Relaxed structures from a DFT study of the reaction N2O* → NO* + N* on Mo(110) precovered with 1.7 C6H6 per nm²

They can include metastable forms and reference structures, such as a clean host or a free molecule. Learned potentials proposed many of the starting structures, and made any amorphous part.

A slab (C18H18Mo100), relaxed in rev-vdW-DF2 with the first 50 atoms held:
136
Lattice="13.6343 0 0 -4.5448 12.8545 0 0 0 22.5" pbc="T T F"
Mo 0 0 6
Mo 2.727 0 6
Mo 5.454 0 6
Mo 8.181 0 6
Mo 10.907 0 6
Mo -0.909 2.571 6
Mo 1.818 2.571 6
Mo 4.545 2.571 6
Mo 7.272 2.571 6
Mo 9.998 2.571 6
Mo -1.818 5.142 6
Mo 0.909 5.142 6
Mo 3.636 5.142 6
Mo 6.363 5.142 6
Mo 9.089 5.142 6
Mo -2.727 7.713 6
Mo 0 7.713 6
Mo 2.727 7.713 6
Mo 5.454 7.713 6
Mo 8.181 7.713 6
Mo -3.636 10.284 6
Mo -0.909 10.284 6
Mo 1.818 10.284 6
Mo 4.545 10.284 6
Mo 7.272 10.284 6
Mo 0.909 1.286 8.226
Mo 3.636 1.286 8.226
Mo 6.363 1.286 8.226
Mo 9.089 1.286 8.226
Mo 11.816 1.286 8.226
Mo 0 3.856 8.226
Mo 2.727 3.856 8.226
Mo 5.454 3.856 8.226
Mo 8.181 3.856 8.226
Mo 10.907 3.856 8.226
Mo -0.909 6.427 8.226
Mo 1.818 6.427 8.226
Mo 4.545 6.427 8.226
Mo 7.272 6.427 8.226
Mo 9.999 6.427 8.226
Mo -1.818 8.998 8.226
Mo 0.909 8.998 8.226
Mo 3.636 8.998 8.226
Mo 6.363 8.998 8.226
Mo 9.089 8.998 8.226
Mo -2.727 11.569 8.226
Mo 0 11.569 8.226
Mo 2.727 11.569 8.226
Mo 5.454 11.569 8.226
Mo 8.181 11.569 8.226
Mo 1.821 2.567 10.442
Mo 9.998 2.57 10.437
Mo -1.815 5.146 10.448
Mo 3.638 5.144 10.445
Mo -0.001 7.711 10.425
Mo 8.176 7.714 10.442
Mo -3.635 10.287 10.445
Mo 1.817 10.284 10.441
Mo 3.631 12.848 10.443
Mo 10.899 0.004 10.457
Mo 13.631 0.001 10.456
Mo -0.899 2.568 10.463
Mo 4.535 2.586 10.458
Mo 7.278 2.564 10.456
Mo 0.924 5.136 10.468
Mo 6.365 5.139 10.456
Mo 9.083 5.15 10.464
Mo 2.707 7.722 10.46
Mo 5.452 7.705 10.461
Mo 10.897 7.725 10.468
Mo -0.894 10.268 10.46
Mo 4.539 10.287 10.458
Mo 7.288 10.28 10.458
Mo -1.825 12.85 10.46
Mo 0.914 12.851 10.458
Mo 1.811 6.427 12.542
Mo -1.817 8.992 12.542
Mo 3.653 1.284 12.639
Mo 6.375 1.323 12.554
Mo 9.094 1.292 12.601
Mo 11.767 1.298 12.565
Mo 8.21 3.814 12.565
Mo 10.9 3.845 12.596
Mo 5.492 3.857 12.563
Mo -0.907 6.429 12.563
Mo 4.506 6.409 12.551
Mo 3.643 8.995 12.636
Mo 6.353 9.011 12.639
Mo -2.732 11.526 12.551
Mo -0.006 11.576 12.636
Mo 5.485 11.592 12.554
Mo 8.168 11.606 12.564
Mo 0.897 1.272 12.719
Mo -0.024 3.856 12.653
Mo 2.736 3.868 12.72
Mo 7.265 6.41 12.719
Mo 10.008 6.407 12.654
Mo 0.895 8.978 12.719
Mo 9.095 9.012 12.721
Mo 2.735 11.582 12.728
C 2.441 1.27 14.773
C 3.259 2.476 14.79
C 0.381 2.651 14.789
C 1.199 3.857 14.787
C 8.748 6.391 14.79
C 9.601 7.572 14.786
C 6.744 7.852 14.773
C 2.402 8.963 14.796
C 7.598 9.034 14.791
C 3.241 10.153 14.787
C 0.375 10.389 14.796
C 1.213 11.58 14.786
C 1.007 1.358 14.929
C 2.631 3.766 14.938
C 7.319 6.536 14.93
C 9.024 8.887 14.938
C 0.973 9.085 14.941
C 2.645 11.461 14.935
H 2.904 0.34 15.116
H 4.29 2.391 15.143
H -0.649 2.735 15.146
H 0.731 4.784 15.13
H 9.18 5.453 15.146
H 10.632 7.45 15.131
H 2.847 8.025 15.142
H 5.712 7.968 15.118
H 7.165 9.974 15.143
H 4.272 10.053 15.139
H -0.658 10.492 15.142
H 0.77 12.518 15.135
H 0.469 0.555 15.432
H 3.17 4.572 15.436
H 6.749 5.755 15.432
H 0.411 8.287 15.424
H 9.596 9.669 15.437
H 3.2 12.25 15.443
